Relaxed structures from a DFT study of these cases:
- an O vacancy with added H near the interface of amorphous La2O3 on amorphous SiO2
- an O vacancy near the interface of amorphous La2O3 on amorphous SiO2

They can include metastable forms and reference structures, such as a clean host or a free molecule. Learned potentials proposed many of the starting structures, and made any amorphous part.

A periodic cell (HLa36O123Si35, charge +3), relaxed in r2SCAN:
195
Lattice="11 0 0 0 11 0 0 0 26.0342" pbc="T T T"
La 1.187 0.765 0.247
O 5.909 8.111 0.244
O 4.766 5.764 0.343
O 0.972 8.014 0.382
O 7.322 10.828 0.515
La 8.614 2.869 0.746
O 2.734 3.458 0.68
La 10.252 6.272 0.722
O 9.873 0.374 0.842
O 0.106 3.22 0.85
O 2.962 10.514 0.991
O 5.998 3.153 1.524
La 2.683 6.643 1.458
O 8.663 4.968 2.087
La 7.161 9.007 2.375
O 5.321 10.501 2.412
O 0.68 5.941 2.554
O 1.229 0.99 2.698
La 6.321 5.221 2.735
O 8.555 2.041 2.869
O 9.457 8.688 2.889
La 2.477 3.256 3.101
La 2.971 10.543 3.246
O 2.638 8.127 3.263
La 10.003 0.129 3.352
O 3.963 5.338 3.383
La 6.226 1.459 3.517
O 3.822 1.704 3.973
O 6.319 7.477 3.954
La 9.653 3.95 4.083
La 0.223 7.664 4.075
O 7.709 10.51 4.418
O 7.011 4.005 4.561
O 1.101 3.516 4.895
La 4.02 7.191 4.954
O 0.62 10.039 5.048
O 10.034 1.732 5.147
O 10.113 5.77 5.568
O 1.748 7.366 5.904
La 7.422 8.77 5.936
O 5.993 1.526 5.962
La 1.082 1.305 6.166
La 5.542 3.845 6.361
La 8.267 1.337 6.511
La 1.42 5.094 6.549
O 3.833 5.472 6.737
O 5.196 8.582 6.67
La 1.004 8.985 7.302
O 9.31 8.3 7.503
O 7.369 10.447 7.628
O 2.558 10.714 7.568
O 8.527 3.394 7.681
La 8.957 5.923 7.682
La 4.952 10.846 7.704
O 1.507 2.952 7.825
O 10.369 0.703 7.915
O 6.504 5.423 7.981
O 5.175 2.519 8.521
O 0.1 5.402 8.482
La 4.595 6.954 8.704
O 2.304 7.802 8.95
La 10.429 2.931 9.162
La 9.159 10.129 9.175
La 3.139 3.138 9.445
La 6.987 3.611 9.521
O 4.909 9.492 9.702
O 3.372 5.404 10.044
O 8.871 4.987 10.127
O 8.57 1.757 10.205
La 1.145 6.199 10.348
O 0.054 8.983 10.375
La 2.507 9.604 10.543
O 1.067 3.626 10.748
O 2.784 1.129 10.967
O 6.243 6.599 11.08
H 3.686 1.033 11.308
O 8.289 10.02 11.412
La 6.106 8.811 11.627
O 3.688 7.965 11.7
O 3.998 3.428 11.954
O 6.627 3.482 12.129
La 8.281 5.55 12.167
O 5.498 1.063 12.3
La 8.356 1.258 12.334
La 4.258 6.045 12.506
Si 5.291 2.75 12.58
O 10.661 6.477 12.59
La 10.201 8.98 12.583
O 10.919 1.271 12.716
La 1.679 2.808 12.674
O 1.581 9.647 12.854
O 1.898 5.234 13.024
O 9.131 3.488 13.143
O 8.205 7.772 13.254
Si 0.599 5.854 13.769
O 5.753 7.555 13.849
O 3.665 0.008 13.93
Si 5.053 0.782 13.914
O 4.953 2.399 14.185
Si 2.256 10.175 14.199
O 9.591 10.7 14.168
Si 10.754 0.787 14.286
Si 7.202 7.675 14.537
O 6.352 0.09 14.552
Si 9.646 3.571 14.66
O 10.841 4.698 14.651
O 1.226 0.287 14.849
O 1.036 7.029 14.815
O 10.331 2.155 15.102
O 2.713 8.97 15.181
O 3.572 6.333 15.289
O 7.674 6.373 15.406
O 7.403 8.933 15.544
O 8.371 3.921 15.617
Si 2.375 7.453 15.622
O 5.734 4.787 16
Si 6.843 10.367 15.964
Si 7.352 5.035 16.253
Si 4.304 5.403 16.472
O 7.927 0.274 16.727
O 3.216 4.259 16.848
O 5.497 10.263 16.849
O 2.214 7.438 17.229
O 1.047 2.87 17.645
O 4.547 6.39 17.733
O 7.663 5.079 17.849
O 9.992 1.304 18.027
Si 8.39 1.083 18.052
O 7.635 2.513 18.14
Si 2.474 3.495 18.078
Si 3.422 7.421 18.326
Si 5.277 9.879 18.413
O 3.479 2.318 18.533
O 4.036 8.88 18.518
Si 10.841 2.524 18.682
O 9.823 3.787 18.845
Si 8.2 3.88 18.82
O 6.659 9.182 18.944
O 4.928 0.22 19.24
O 2.067 4.494 19.292
O 8.019 0.324 19.42
Si 3.81 1.274 19.723
O 2.9 6.911 19.741
Si 7.687 9.867 20.005
O 0.439 2.123 20.142
O 2.479 0.475 20.184
O 7.66 4.01 20.342
O 9.099 9.126 20.3
Si 2.574 5.5 20.445
Si 1.154 0.944 21.006
O 4.391 2.152 20.96
O 3.925 4.828 21.024
O 0.423 8.16 21.241
O 0.084 10.753 21.162
O 6.801 10.011 21.348
Si 10.331 9.342 21.357
O 1.533 5.842 21.65
Si 4.422 3.522 21.807
Si 7.478 3.761 21.923
O 5.908 3.801 22.34
Si 1.4 7.359 22.253
O 2.943 7.926 22.29
O 1.696 1.479 22.444
O 8.032 2.309 22.442
O 8.16 4.971 22.746
O 9.655 9.293 22.823
Si 6.347 9.94 22.863
O 3.506 3.342 23.148
O 4.814 9.518 23.187
O 6.437 0.409 23.542
Si 3.909 8.205 23.53
Si 2.488 2.156 23.677
O 7.232 8.852 23.661
Si 7.577 1.558 23.815
O 0.895 7.563 23.781
O 4.876 6.994 23.983
Si 8.802 8.591 23.971
Si 8.324 5.544 24.24
O 9.05 7.011 24.158
O 8.826 0.788 24.543
O 1.327 2.884 24.592
O 3.389 1.298 24.713
O 0.901 10.116 24.731
O 6.964 2.59 24.874
O 3.065 8.568 24.887
O 6.894 5.798 25.015
Si 1.362 8.626 24.978
O 9.224 4.68 25.221
Si 5.634 6.768 25.427
O 9.121 9.232 25.428
La 4.909 3.486 25.598
O 1.25 5.402 25.786
Si 8.778 10.777 25.863
Si 1.302 3.823 25.97
La 4.865 10.442 25.982

A periodic cell (HLa36O123Si35, charge +3), relaxed in r2SCAN:
195
Lattice="11 0 0 0 11 0 0 0 26.0342" pbc="T T T"
La 1.186 0.762 0.243
O 5.89 8.116 0.245
O 4.775 5.763 0.344
O 0.933 7.989 0.365
O 7.311 10.851 0.493
La 8.585 2.87 0.736
O 2.748 3.317 0.675
La 10.338 6.134 0.665
O 9.858 0.4 0.834
O 0.1 3.328 0.814
O 2.937 10.486 0.998
La 2.729 6.735 1.444
O 6.041 3.184 1.504
O 8.681 4.975 2.078
La 7.161 9.049 2.366
O 5.316 10.537 2.406
O 0.748 5.944 2.54
O 1.212 1.033 2.674
La 6.324 5.247 2.725
O 8.557 2.062 2.865
O 9.437 8.776 2.992
La 2.445 3.323 3.101
O 3.971 5.395 3.341
O 2.642 8.184 3.26
La 2.954 10.6 3.257
La 10.002 0.173 3.362
La 6.213 1.494 3.524
O 3.814 1.773 3.95
O 6.329 7.516 3.943
La 0.23 7.675 4.035
La 9.629 3.971 4.097
O 7.683 10.573 4.433
O 6.982 4 4.557
O 1.07 3.536 4.91
La 4.021 7.231 4.943
O 0.704 10.113 5.073
O 10.005 1.76 5.165
O 10.091 5.818 5.543
O 1.731 7.384 5.861
La 7.432 8.829 5.912
O 5.938 1.518 5.976
La 1.029 1.341 6.21
La 5.498 3.87 6.367
La 8.232 1.402 6.53
La 1.408 5.128 6.564
O 5.189 8.668 6.648
O 3.821 5.513 6.683
La 0.969 8.954 7.295
O 9.341 8.372 7.487
O 7.35 10.493 7.648
O 8.503 3.46 7.682
La 8.943 5.98 7.666
La 4.973 10.884 7.701
O 1.482 3.001 7.826
O 10.323 0.789 7.905
O 2.524 10.724 7.861
O 6.472 5.457 7.966
O 5.173 2.534 8.508
O 0.058 5.479 8.463
La 4.584 7.001 8.703
O 2.294 7.802 8.877
La 10.423 3.026 9.172
La 9.169 10.203 9.179
La 3.102 3.043 9.494
La 6.948 3.667 9.516
O 4.844 9.473 9.775
O 8.799 5.072 10.133
O 3.439 5.427 10.106
O 8.545 1.814 10.216
O 0.064 9.155 10.349
La 2.424 9.975 10.336
La 1.223 6.262 10.367
O 1.009 3.782 10.72
O 2.445 1.271 10.878
O 6.058 6.721 11.014
O 8.272 10.036 11.42
La 6.132 8.892 11.64
O 3.182 7.838 11.757
O 4.005 3.395 11.952
O 6.601 3.56 12.151
La 8.35 5.552 12.197
O 5.598 1.062 12.314
La 8.356 1.289 12.325
La 4.282 5.89 12.427
H 2.669 8.316 12.446
La 1.643 2.653 12.537
Si 5.303 2.727 12.573
O 10.706 6.489 12.595
La 10.234 9.02 12.588
O 10.81 1.124 12.723
O 1.669 9.652 12.87
O 9.204 3.492 13.098
O 1.928 5.158 13.06
O 8.193 7.792 13.213
Si 0.639 5.822 13.77
O 5.725 7.585 13.772
Si 5.118 0.778 13.917
O 3.753 10.966 13.944
O 4.98 2.388 14.183
Si 2.312 10.207 14.226
Si 10.754 0.733 14.329
O 9.689 10.552 14.337
Si 7.171 7.669 14.486
O 6.422 0.092 14.558
Si 9.665 3.566 14.641
O 10.807 4.735 14.682
O 1.297 0.359 14.819
O 1.078 7.024 14.792
O 10.316 2.135 15.082
O 2.719 8.986 15.211
O 3.604 6.348 15.288
O 7.632 6.325 15.302
O 8.343 3.885 15.549
O 7.373 8.885 15.541
Si 2.396 7.452 15.624
O 5.72 4.756 15.985
Si 6.859 10.336 15.969
Si 7.339 5.004 16.198
Si 4.301 5.392 16.465
O 7.942 0.215 16.763
O 3.2 4.26 16.831
O 5.491 10.253 16.824
O 2.224 7.419 17.23
O 1.047 2.846 17.634
O 4.555 6.362 17.739
O 7.68 5.063 17.788
O 9.994 1.281 18.039
Si 8.392 1.061 18.067
O 7.642 2.497 18.118
Si 2.464 3.494 18.063
Si 3.434 7.401 18.326
Si 5.276 9.871 18.389
O 3.482 2.331 18.531
O 4.047 8.861 18.51
Si 10.842 2.512 18.675
O 9.827 3.779 18.818
Si 8.204 3.875 18.782
O 6.667 9.188 18.912
O 4.92 0.215 19.211
O 2.042 4.5 19.267
O 8.01 0.331 19.451
Si 3.805 1.266 19.703
O 2.912 6.9 19.745
Si 7.676 9.858 20
O 0.439 2.124 20.14
O 2.47 0.466 20.151
O 7.663 4.021 20.304
O 9.089 9.118 20.292
Si 2.558 5.487 20.434
Si 1.152 0.933 20.987
O 4.391 2.121 20.953
O 3.894 4.79 21.014
O 0.077 10.747 21.145
O 0.417 8.157 21.23
Si 10.322 9.338 21.346
O 6.767 9.96 21.332
O 1.523 5.839 21.64
Si 4.42 3.495 21.793
Si 7.478 3.781 21.888
Si 1.391 7.355 22.243
O 5.907 3.804 22.3
O 2.933 7.929 22.292
O 1.707 1.453 22.424
O 8.039 2.338 22.425
O 8.137 5.009 22.706
O 9.648 9.289 22.814
Si 6.339 9.928 22.856
O 3.528 3.301 23.15
O 4.805 9.518 23.208
O 6.451 0.41 23.498
Si 3.895 8.203 23.537
Si 2.502 2.114 23.663
O 7.227 8.845 23.66
Si 7.574 1.571 23.787
O 0.876 7.554 23.768
O 4.865 6.992 23.984
Si 8.799 8.594 23.971
Si 8.311 5.552 24.212
O 9.052 7.014 24.169
O 8.824 0.814 24.528
O 1.344 2.852 24.575
O 3.39 1.239 24.692
O 0.888 10.108 24.73
O 6.938 2.588 24.849
O 3.043 8.551 24.894
O 6.89 5.805 25.001
Si 1.337 8.615 24.968
O 9.206 4.647 25.162
Si 5.633 6.772 25.423
O 9.113 9.256 25.418
La 4.912 3.494 25.594
O 1.413 5.378 25.755
Si 8.77 10.8 25.846
Si 1.365 3.799 25.946
La 4.843 10.454 25.979

A periodic cell (HLa36O123Si35, charge +3), relaxed in r2SCAN:
195
Lattice="11 0 0 0 11 0 0 0 26.0342" pbc="T T T"
La 1.193 0.764 0.243
O 5.893 8.114 0.247
O 4.771 5.765 0.336
O 0.939 8.002 0.352
O 7.317 10.853 0.479
La 8.596 2.877 0.732
O 2.755 3.307 0.657
La 10.35 6.145 0.672
O 9.863 0.416 0.821
O 0.111 3.33 0.805
O 2.932 10.472 0.997
La 2.735 6.761 1.441
O 6.047 3.192 1.498
O 8.693 4.983 2.063
La 7.175 9.063 2.365
O 5.315 10.555 2.39
O 0.765 5.969 2.53
O 1.222 1.046 2.665
La 6.336 5.275 2.707
O 8.555 2.075 2.855
O 9.447 8.779 2.964
La 2.462 3.346 3.081
O 3.984 5.406 3.334
O 2.651 8.202 3.258
La 2.956 10.614 3.26
La 10.007 0.179 3.354
La 6.22 1.51 3.511
O 6.338 7.525 3.924
O 3.812 1.791 3.953
La 0.239 7.707 4.044
La 9.628 3.983 4.092
O 7.687 10.575 4.413
O 7.002 4.046 4.532
O 1.077 3.57 4.872
La 4.036 7.256 4.933
O 0.672 10.112 5.01
O 10.017 1.779 5.146
O 10.104 5.844 5.526
O 5.981 1.572 5.941
O 1.75 7.429 5.88
La 7.439 8.833 5.91
La 1.078 1.364 6.15
La 5.519 3.901 6.334
La 8.249 1.399 6.517
La 1.423 5.153 6.527
O 5.197 8.667 6.618
O 3.828 5.547 6.677
La 1.026 9.045 7.289
O 9.349 8.377 7.493
O 8.502 3.485 7.64
La 8.956 6.006 7.636
O 7.381 10.493 7.615
O 2.571 10.799 7.585
La 4.964 10.89 7.675
O 1.488 3.021 7.779
O 10.364 0.754 7.884
O 6.486 5.509 7.939
O 0.079 5.492 8.428
O 5.18 2.595 8.474
La 4.545 7.015 8.683
O 2.299 7.901 8.94
La 10.418 3.015 9.099
La 9.184 10.186 9.162
La 3.107 3.05 9.447
La 6.943 3.739 9.48
O 4.915 9.517 9.668
O 3.354 5.453 10.026
O 8.554 1.804 10.142
O 8.857 5.062 10.111
La 1.146 6.251 10.321
O 0.07 9.098 10.425
La 2.52 9.825 10.534
O 0.98 3.765 10.677
O 2.468 1.251 10.864
O 6.214 6.588 11.07
O 8.297 10.066 11.422
La 6.074 8.819 11.599
O 3.681 8.073 11.74
O 4.014 3.438 11.893
O 6.646 3.419 12.073
La 8.285 1.312 12.224
La 8.291 5.561 12.156
O 5.505 1.024 12.327
La 4.202 6.063 12.442
La 1.655 2.664 12.453
Si 5.278 2.726 12.52
O 10.663 6.502 12.595
La 10.189 9.02 12.59
O 10.834 1.114 12.801
O 1.888 5.189 13.013
O 1.575 9.8 12.96
O 9.19 3.46 13.113
O 8.187 7.785 13.231
Si 0.605 5.831 13.748
O 5.728 7.555 13.833
Si 5.095 0.825 13.944
O 3.687 0.076 14.115
O 4.972 2.442 14.151
Si 2.372 10.133 14.262
Si 10.614 0.765 14.357
O 9.629 10.55 14.425
Si 7.178 7.669 14.51
O 6.38 0.129 14.597
Si 9.651 3.581 14.643
O 10.804 4.736 14.679
O 1.069 7.018 14.79
O 1.23 0.289 15.042
O 10.319 2.157 15.152
O 3.587 6.293 15.302
O 2.751 8.939 15.252
O 7.656 6.353 15.364
O 7.374 8.908 15.542
O 8.345 3.894 15.567
Si 2.387 7.392 15.637
H 1.393 0.634 15.938
O 5.742 4.745 16.012
Si 6.842 10.344 15.98
Si 7.356 5.019 16.223
Si 4.313 5.353 16.474
O 7.923 0.222 16.779
O 3.221 4.206 16.842
O 5.479 10.236 16.845
O 2.213 7.386 17.241
O 1.1 2.73 17.634
O 4.546 6.328 17.747
O 7.71 5.063 17.811
O 10.007 1.242 18.042
Si 8.394 1.047 18.085
O 7.671 2.493 18.144
Si 2.491 3.449 18.081
Si 3.428 7.365 18.335
Si 5.285 9.832 18.406
O 4.049 8.824 18.519
O 3.522 2.301 18.557
Si 10.863 2.471 18.677
O 9.875 3.759 18.782
Si 8.248 3.873 18.788
O 6.683 9.156 18.913
O 4.93 0.167 19.241
O 2.014 4.461 19.257
O 8.015 0.308 19.462
Si 3.829 1.229 19.733
O 2.896 6.858 19.745
Si 7.691 9.829 20.003
O 0.444 2.099 20.147
O 2.474 0.444 20.15
O 7.733 4.029 20.313
O 9.111 9.097 20.279
Si 2.54 5.445 20.432
Si 1.162 0.911 21.001
O 4.415 2.077 20.982
O 3.878 4.734 20.983
O 0.43 8.134 21.224
O 0.09 10.724 21.15
Si 10.334 9.313 21.347
O 6.783 9.918 21.332
O 1.519 5.809 21.645
Si 4.436 3.471 21.793
Si 7.503 3.786 21.891
Si 1.401 7.333 22.243
O 5.924 3.813 22.265
O 2.945 7.897 22.284
O 1.727 1.445 22.423
O 8.055 2.341 22.421
O 8.144 5.016 22.714
O 9.648 9.27 22.806
Si 6.344 9.923 22.855
O 3.55 3.291 23.152
O 4.808 9.512 23.187
O 6.453 0.416 23.468
Si 3.906 8.194 23.528
Si 2.515 2.109 23.668
O 7.231 8.857 23.68
Si 7.58 1.568 23.778
O 0.883 7.549 23.762
O 4.883 6.992 23.977
Si 8.803 8.595 23.979
Si 8.319 5.553 24.223
O 9.054 7.017 24.178
O 8.827 0.804 24.509
O 1.352 2.856 24.561
O 3.397 1.231 24.694
O 0.902 10.114 24.707
O 6.944 2.587 24.836
O 3.051 8.547 24.88
O 6.897 5.8 25.012
Si 1.345 8.621 24.956
O 9.221 4.648 25.161
Si 5.638 6.771 25.423
O 9.133 9.262 25.419
La 4.921 3.496 25.601
O 1.426 5.382 25.75
Si 8.778 10.805 25.838
Si 1.373 3.803 25.936
La 4.844 10.451 25.99

A periodic cell (HLa36O123Si35, charge +3), relaxed in r2SCAN:
195
Lattice="11 0 0 0 11 0 0 0 26.0342" pbc="T T T"
La 1.189 0.768 0.244
O 5.895 8.119 0.24
O 4.765 5.767 0.336
O 0.957 8.008 0.367
O 7.319 10.842 0.499
La 8.603 2.873 0.738
O 2.741 3.384 0.67
La 10.296 6.21 0.694
O 9.868 0.39 0.835
O 0.102 3.275 0.832
O 2.952 10.501 0.99
O 6.017 3.173 1.511
La 2.705 6.697 1.45
O 8.675 4.974 2.079
La 7.162 9.031 2.365
O 5.319 10.525 2.403
O 0.718 5.952 2.543
O 1.226 1.012 2.688
La 6.326 5.241 2.721
O 8.555 2.054 2.865
O 9.446 8.727 2.931
La 2.471 3.292 3.095
La 2.969 10.572 3.248
O 2.643 8.159 3.265
La 10.003 0.146 3.353
O 3.97 5.365 3.364
La 6.224 1.48 3.513
O 6.321 7.498 3.94
O 3.821 1.739 3.961
La 9.64 3.958 4.087
La 0.225 7.675 4.061
O 7.697 10.539 4.42
O 7.01 4.022 4.551
O 1.095 3.53 4.895
La 4.023 7.21 4.948
O 0.632 10.061 5.044
O 10.028 1.746 5.149
O 10.11 5.788 5.56
O 1.744 7.38 5.892
La 7.428 8.789 5.919
O 5.985 1.544 5.959
La 1.077 1.323 6.167
La 5.54 3.862 6.355
La 8.258 1.353 6.511
La 1.417 5.111 6.546
O 3.831 5.488 6.724
O 5.196 8.601 6.657
La 1.001 8.998 7.291
O 9.316 8.319 7.493
O 7.368 10.459 7.621
O 2.555 10.728 7.577
O 8.519 3.415 7.674
La 8.955 5.942 7.674
La 4.951 10.853 7.696
O 1.503 2.969 7.823
O 10.365 0.722 7.912
O 6.5 5.443 7.973
O 5.172 2.542 8.516
O 0.095 5.418 8.476
La 4.591 6.965 8.698
O 2.302 7.81 8.938
La 10.42 2.95 9.159
La 9.159 10.142 9.166
La 3.134 3.14 9.444
La 6.979 3.635 9.518
O 4.909 9.498 9.692
O 3.371 5.409 10.034
O 8.87 5.001 10.122
O 8.56 1.775 10.199
La 1.145 6.21 10.342
O 0.055 8.994 10.366
La 2.504 9.614 10.531
O 1.06 3.638 10.745
O 2.774 1.137 10.969
O 6.243 6.604 11.07
H 3.674 1.043 11.314
O 8.287 10.03 11.401
La 6.106 8.816 11.617
O 3.686 7.967 11.681
O 3.99 3.435 11.956
O 6.618 3.497 12.13
La 8.28 5.559 12.163
O 5.495 1.073 12.293
La 8.35 1.266 12.325
La 4.256 6.051 12.497
Si 5.285 2.759 12.58
O 10.657 6.488 12.585
La 10.199 8.99 12.573
O 10.914 1.269 12.704
La 1.667 2.819 12.67
O 1.582 9.646 12.846
O 1.896 5.247 13.014
O 9.133 3.492 13.13
O 8.2 7.784 13.242
Si 0.597 5.864 13.762
O 5.749 7.563 13.838
O 3.666 0.008 13.922
Si 5.052 0.786 13.907
O 4.95 2.401 14.184
Si 2.255 10.177 14.19
O 9.587 10.702 14.165
Si 10.751 0.788 14.276
O 6.355 0.095 14.54
Si 7.198 7.682 14.526
Si 9.647 3.575 14.648
O 10.843 4.701 14.638
O 1.224 0.29 14.838
O 1.031 7.033 14.813
O 10.332 2.16 15.09
O 2.711 8.974 15.176
O 3.571 6.338 15.28
O 7.673 6.375 15.387
O 7.401 8.935 15.538
O 8.37 3.924 15.604
Si 2.373 7.456 15.617
O 5.734 4.791 15.986
Si 6.841 10.371 15.954
Si 7.351 5.039 16.239
Si 4.303 5.406 16.461
O 7.923 0.277 16.722
O 3.215 4.262 16.836
O 5.491 10.269 16.833
O 2.214 7.438 17.224
O 1.046 2.871 17.634
O 4.549 6.391 17.723
O 7.663 5.084 17.834
Si 8.386 1.086 18.046
O 9.988 1.306 18.019
O 7.633 2.517 18.132
Si 2.471 3.5 18.067
Si 3.425 7.421 18.318
Si 5.275 9.882 18.397
O 3.478 2.326 18.526
O 4.036 8.882 18.507
Si 10.839 2.527 18.671
O 9.823 3.792 18.833
Si 8.2 3.886 18.808
O 6.659 9.188 18.923
O 4.926 0.224 19.225
O 2.06 4.503 19.276
O 8.015 0.327 19.416
Si 3.807 1.274 19.71
O 2.909 6.912 19.736
Si 7.683 9.867 19.993
O 0.439 2.127 20.13
O 2.474 0.474 20.165
O 7.66 4.021 20.329
O 9.095 9.126 20.287
Si 2.571 5.501 20.435
Si 1.151 0.944 20.99
O 4.388 2.145 20.952
O 3.915 4.818 21.017
O 0.078 10.755 21.147
O 0.422 8.164 21.228
Si 10.326 9.344 21.345
O 6.79 9.995 21.334
O 1.531 5.847 21.639
Si 4.419 3.515 21.799
Si 7.476 3.775 21.91
Si 1.398 7.364 22.242
O 5.905 3.803 22.325
O 2.94 7.934 22.283
O 1.697 1.473 22.427
O 8.037 2.329 22.434
O 8.145 4.995 22.728
O 9.652 9.294 22.812
Si 6.347 9.94 22.852
O 3.511 3.329 23.145
O 4.813 9.524 23.187
O 6.446 0.414 23.517
Si 3.905 8.21 23.526
Si 2.491 2.139 23.665
O 7.231 8.853 23.654
Si 7.578 1.568 23.801
O 0.888 7.566 23.768
O 4.872 6.999 23.977
Si 8.802 8.597 23.965
Si 8.318 5.554 24.227
O 9.052 7.018 24.161
O 8.828 0.805 24.533
O 1.331 2.87 24.58
O 3.388 1.272 24.695
O 0.896 10.12 24.727
O 6.953 2.592 24.861
O 3.057 8.568 24.881
O 6.892 5.808 25.01
Si 1.352 8.628 24.966
O 9.217 4.67 25.192
Si 5.631 6.775 25.42
O 9.12 9.249 25.418
La 4.91 3.493 25.591
O 1.331 5.393 25.769
Si 8.777 10.792 25.851
Si 1.331 3.813 25.955
La 4.855 10.453 25.974

A periodic cell (HLa36O123Si35, charge +2, net moment 1 μB), relaxed in r2SCAN:
195
Lattice="11 0 0 0 11 0 0 0 26.0342" pbc="T T T"
La 1.18 0.779 0.246
O 5.874 8.11 0.244
O 4.756 5.755 0.313
O 0.93 8.011 0.364
O 7.307 10.844 0.487
O 2.729 3.35 0.673
La 10.311 6.181 0.707
O 9.854 0.41 0.827
La 8.59 2.884 0.756
O 0.089 3.311 0.81
O 2.919 10.493 1.002
O 6.031 3.171 1.497
La 2.719 6.727 1.454
O 8.668 4.975 2.092
La 7.166 9.037 2.383
O 5.304 10.524 2.397
O 0.73 5.963 2.544
O 1.201 1.048 2.658
La 6.304 5.242 2.723
O 8.544 2.05 2.865
O 9.456 8.754 2.938
La 2.421 3.318 3.108
O 3.944 5.4 3.296
O 2.644 8.182 3.256
La 2.923 10.597 3.274
La 10 0.168 3.361
La 6.211 1.478 3.539
O 3.8 1.77 3.944
O 6.335 7.485 3.927
La 0.217 7.679 4.069
La 9.588 3.969 4.154
O 7.682 10.523 4.399
O 6.949 3.98 4.531
O 1.04 3.534 4.905
La 4.017 7.222 4.943
O 0.743 10.122 5.012
O 9.989 1.737 5.164
O 10.075 5.811 5.556
O 1.742 7.376 5.858
La 7.447 8.807 5.928
O 5.956 1.482 5.96
La 1.018 1.331 6.226
La 5.518 3.845 6.381
La 8.247 1.374 6.576
La 1.395 5.124 6.568
O 3.827 5.483 6.643
O 5.18 8.656 6.62
La 0.992 8.957 7.311
O 9.457 8.407 7.352
O 8.471 3.458 7.632
La 8.941 6.023 7.744
O 7.357 10.447 7.65
La 4.981 10.854 7.706
O 1.47 3.001 7.814
O 10.331 0.763 7.888
O 2.555 10.737 7.854
O 6.457 5.443 7.967
O 5.168 2.493 8.488
O 0.054 5.483 8.457
La 4.586 6.963 8.692
O 2.307 7.789 8.858
La 10.396 3.028 9.175
La 9.185 10.125 9.196
La 3.093 3.015 9.479
La 6.922 3.654 9.528
O 4.868 9.382 9.775
O 8.844 4.927 10.09
O 3.417 5.397 10.06
O 8.517 1.814 10.174
O 0.131 9.205 10.317
La 1.231 6.241 10.374
La 2.468 9.94 10.364
O 1.018 3.742 10.715
O 2.491 1.244 10.886
O 6.058 6.508 11.087
La 6.346 8.785 11.505
O 8.361 10.13 11.486
O 2.992 7.71 11.755
O 4.044 3.403 11.915
O 6.653 3.492 12.144
La 8.363 5.592 12.115
O 5.598 1.041 12.305
La 8.366 1.339 12.31
La 4.277 5.886 12.448
La 1.671 2.619 12.535
Si 5.322 2.71 12.55
H 2.557 8.247 12.453
O 10.735 6.465 12.604
La 10.25 9.021 12.573
O 10.81 1.136 12.738
O 1.693 9.672 12.882
O 9.24 3.544 13.09
O 1.919 5.072 13.124
O 8.22 7.804 13.236
O 5.738 7.625 13.727
Si 0.64 5.793 13.794
Si 5.133 0.774 13.905
O 3.768 10.974 13.989
O 4.979 2.389 14.159
Si 2.321 10.229 14.241
Si 10.758 0.739 14.339
O 9.744 10.52 14.376
Si 7.165 7.688 14.477
O 6.444 0.135 14.579
Si 9.659 3.587 14.641
O 1.317 0.399 14.82
O 10.788 4.761 14.752
O 1.098 7.017 14.79
O 10.284 2.139 15.084
O 2.701 9.006 15.241
O 7.594 6.346 15.316
O 3.624 6.375 15.301
O 8.321 3.89 15.541
O 7.355 8.895 15.548
Si 2.398 7.465 15.628
O 5.708 4.748 16
Si 6.864 10.353 15.97
Si 7.328 5.012 16.191
Si 4.301 5.405 16.472
O 7.955 0.208 16.782
O 3.187 4.282 16.836
O 5.497 10.279 16.833
O 2.224 7.418 17.237
O 1.044 2.856 17.647
O 7.676 5.07 17.785
O 4.557 6.366 17.755
Si 8.395 1.068 18.075
O 9.997 1.289 18.06
O 7.644 2.504 18.12
Si 2.461 3.51 18.066
Si 3.435 7.41 18.328
Si 5.275 9.886 18.39
O 3.482 2.348 18.53
O 4.048 8.872 18.507
Si 10.839 2.527 18.686
O 9.823 3.793 18.823
Si 8.2 3.886 18.779
O 6.663 9.202 18.924
O 4.913 0.224 19.22
O 2.043 4.512 19.277
O 8.005 0.348 19.464
Si 3.802 1.282 19.703
O 2.911 6.917 19.751
Si 7.673 9.874 20.007
O 2.463 0.486 20.15
O 0.433 2.146 20.154
O 7.661 4.031 20.304
O 9.089 9.133 20.287
Si 2.561 5.504 20.439
Si 1.148 0.95 20.994
O 4.387 2.139 20.952
O 3.899 4.81 21.016
O 0.076 10.761 21.145
O 0.411 8.17 21.23
Si 10.319 9.352 21.347
O 6.772 9.974 21.343
O 1.522 5.854 21.643
Si 4.42 3.512 21.795
Si 7.481 3.785 21.889
Si 1.388 7.372 22.245
O 5.909 3.813 22.298
O 2.927 7.949 22.288
O 1.707 1.465 22.43
O 8.04 2.341 22.419
O 8.146 5.006 22.711
O 9.636 9.309 22.809
Si 6.331 9.954 22.864
O 3.522 3.32 23.144
O 4.797 9.538 23.197
O 6.433 0.441 23.494
Si 3.892 8.222 23.533
Si 2.497 2.136 23.669
O 7.22 8.879 23.675
Si 7.574 1.583 23.789
O 0.873 7.571 23.767
O 4.865 7.011 23.967
Si 8.793 8.611 23.97
O 9.042 7.03 24.141
Si 8.314 5.564 24.215
O 8.816 0.803 24.517
O 1.334 2.879 24.567
O 3.386 1.268 24.7
O 0.89 10.125 24.718
O 6.956 2.612 24.846
O 3.041 8.563 24.89
O 6.887 5.82 24.99
Si 1.335 8.632 24.971
O 9.21 4.679 25.179
Si 5.62 6.772 25.412
O 9.121 9.259 25.418
La 4.904 3.477 25.607
O 1.365 5.398 25.762
Si 8.766 10.803 25.846
Si 1.341 3.819 25.948
La 4.838 10.444 26.018
